DFT results

At the LC-ωPBE-D3(BJ)/SMD//B3LYP-D4 with no outer waters level, the aqueous-phase ligand exchange equilibrium [Ga(H<sub>2</sub>O)<sub>6</sub>]³⁺ + N<sub>2</sub>H<sub>4</sub> ⇄ [Ga(N<sub>2</sub>H<sub>5</sub>)(OH)(H<sub>2</sub>O)<sub>4</sub>]³⁺ + H<sub>2</sub>O (ligand, in any protonation state: hydrazine) (remark: the same calculation in ωB97M-V/SMD missed its lab check; the method's mean absolute error on like measurements is 8.8 log units) shows a log10 of the stability constant at 25 °C of 8.2.
According to DFT-LDA, wurtzite AlN with Ca on 16.7% of the cation sites and Hf on 16.7% of the cation sites (stress-free, one quasi-random Al32Ca8Hf8N48 cell, single domain) (remark: not checked against measurements) has a stiffness tensor element c<sub>11</sub> of 271 GPa, a stiffness tensor element c<sub>12</sub> of 138 GPa, a stiffness tensor element c<sub>13</sub> of 123 GPa, a stiffness tensor element c<sub>33</sub> of 212 GPa and a stiffness tensor element c<sub>44</sub> of 81 GPa.
At the r²SCAN + T-matrix and Boltzmann transport level, a Sn substitutional on P in zinc-blende GaP (q = -1, defect density 1×10²⁰ cm⁻³, without phonon-carrier scattering) (remark: this method missed its lab check on dopants that give free carriers) shows a mean phonon-defect scattering rate τ⁻¹ at 0.5 THz from the mass perturbation V<sub>M</sub> alone of 0.015 ns⁻¹, a mean phonon-defect scattering rate τ⁻¹ at 1 THz from the mass perturbation V<sub>M</sub> alone of 0.29 ns⁻¹, a mean phonon-defect scattering rate τ⁻¹ at 1.5 THz from the mass perturbation V<sub>M</sub> alone of 2.3 ns⁻¹, a mean phonon-defect scattering rate τ⁻¹ at 2 THz from the mass perturbation V<sub>M</sub> alone of 16 ns⁻¹ and a mean phonon-defect scattering rate τ⁻¹ at 3 THz from the mass perturbation V<sub>M</sub> alone of 34 ns⁻¹.
At the r²SCAN ΔSCF on HSE06 geometries level, an N atom (bonded to 1 H at 1.02 Å and 3 Ga at 1.94 to 1.96 Å; 1.0 Å into the GaN from the interface at the N face (000-1) of GaN) in a stack of Al<sub>2</sub>SiO<sub>5</sub> layer on the (0001) surface of GaN (remark: atoms' shifts narrowly missed their lab check; one small model of the interface) shows a N 1s binding energy shift relative to the average inside the GaN layer of 0.95 eV.
At the TASK level, a near-interface Ge vacancy in a pseudomorphic Si<sub>0.5</sub>Ge<sub>0.5</sub>/Si(001) heterostructure (at a depth of 0.7 Å in the Si<sub>0.5</sub>Ge<sub>0.5</sub> from interface 1, with 1 Ge + 3 Si as nearest neighbors) (remark: one site in one model; a nearby site is lower; a lower state of another sort isn't counted; includes a wider rearrangement of the stack; the same calculation in HSE06 missed its lab check) shows a disproportionation energy U_eff for 2 D^q → D^(q+1) + D^(q−1), q = -1 of -0.04 eV.
At the LAK on r²SCAN geometries level, an O atom (bonded to 2 In and 1 Ga; 3.08 Å from the defect) at interstitial H (charge +1; as a hydroxyl; nearest metals Ga at 2.3 Å, Ga at 2.4 Å, In at 2.6 Å, Ga at 3.0 Å and Ga at 3.0 Å) in amorphous InGaZnO<sub>4</sub> cooled from the melt at 3 K/ps (remark: such values missed their lab check; a learned potential made the glass) shows a ¹⁷O QCC (C_Q) of 5.54 MHz.
At the HSE06 ΔSCF level, an O atom (bonded to 3 Hf at 1.97 to 2.09 Å; 3.8 Å from the defect's centre; 3.2 Å into the amorphous HfO2 from the interface) at an O vacancy (charge +1; spin moment 1 μB; 5.5 Å into the amorphous HfO2 from the interface) in a stack of amorphous HfO<sub>2</sub> film on amorphous SiO<sub>2</sub> (remark: atoms' shifts narrowly missed their lab check; one small model of the interface; the mean of any spin-split line) shows an O 1s binding energy shift relative to the average inside the defect-free amorphous HfO<sub>2</sub> of -0.07 eV.
According to HSE06 on r²SCAN+rVV10 geometries, a free-standing Hf<sub>0.5</sub>Zr<sub>0.5</sub>O<sub>2</sub> slab (parent phase: monoclinic P21/c, orientation: (010), cation layers: 6) (ordered in alternate Hf and Zr planes, surface peroxide formed by adding 1 O per face to a 27 Å² cell) (remark: this method missed its lab check; the k-mesh can miss a band edge) has an ionisation potential from the bulk valence band maximum averaged over the two faces of 8.89 eV.
According to ωB97X-D3(BJ), the gas-phase abstraction Ru(C2H5)Cp(CO)2 + NH2 → Ru(C2H4)Cp(CO)2 + NH3 has an entropy of activation at 298 K and 1 bar (doublet pathway, from separated reactants) of -137.5 J/(mol K) and a ZPE correction to the doublet barrier height measured from the isolated reactants of -3.1 kJ mol⁻¹.
According to r²SCAN ΔSCF on r²SCAN+rVV10 geometries, a C atom (in C3H9Si; bonded to 3 H and Si; one of 3 alike) of the adsorbed product of the step SiMe3(NMe2) → SiMe3* + NMe2* on bare monoclinic ZrO2(-111) (coverage 0.75 per nm²) (remark: its lab check passed, but had no case like this; the product may have lower forms) has a C 1s core-level binding energy (CLBE, from the surface's pre-adsorption vacuum level, aligned to one measured peak) of 289.39 eV.
According to transition-state theory on rev-vdW-DF2//r²SCAN+rVV10, the reaction Hf(NMe2)4 → C8H23HfN4* + H* (by C-H scission; Hf(NMe2)4 = tetrakis(dimethylamido)hafnium) at a full inhibitor layer of hexamethyldisilazane (bound by SiMe3(NHSiMe3) → Si2C6H18N* + ½ H2; 1.9 per nm²), less one molecule per cell, on bare Ru(0001) (1.57 nm² cell, gas at 10 Pa) (remark: not checked against measurements; other bonds change too; with estimated vibrations) has a log10(net TOF / s⁻¹) at 150 °C, without competing reactions of 4.1, a log10(net TOF / s⁻¹) at 250 °C, without competing reactions of 4.1 and a log10(net TOF / s⁻¹) at 350 °C, without competing reactions of 4.0.
According to harmonic transition-state theory on r²SCAN+rVV10//rev-vdW-DF2, the surface reaction CH<sub>3</sub>N(CH)CH<sub>2</sub>CN(CH<sub>3</sub>)CH<sub>3</sub>_ads → CH<sub>3</sub>N(C)CH<sub>2</sub>CN(CH<sub>3</sub>)CH<sub>3</sub>_ads + H_ads on single-crystal Ni(111) (remark: the same calculation in rev-vdW-DF2 missed its lab check on barriers) has a log₁₀ of the forward rate constant k<sub>f</sub> (s⁻¹) at 200 °C of 10.7, a log₁₀ of the forward rate constant k<sub>f</sub> (s⁻¹) at 300 °C of 11.2, a log₁₀ of the forward rate constant k<sub>f</sub> (s⁻¹) at 400 °C of 11.6 and a log10 of the reverse rate constant in s⁻¹ at 300 °C, per site at unit coverages of 6.5.